{"compound": "α-cristobalite SiO2(101) with 4.9 single silanols per nm²", "system": "band of the rock of CH3 bonded to C (mixed with the twist of CH2 bonded to C and Mo; the higher in wavenumber of 2 such; one mode per cell) at the reacting site after the step O-MoCl4* + AlEt3 → O-MoEtCl3* + AlEt2Cl (earlier: MoCl5 binds at O-H and loses Cl as HCl), 1.6 nm² cell", "method": "PBEsol", "remark": "not checked against measurements; another conformer than in r2SCAN+rVV10; the product may have lower forms", "IR band intensity per simulation cell (electric field along the surface normal) [km/mol]": 0.1}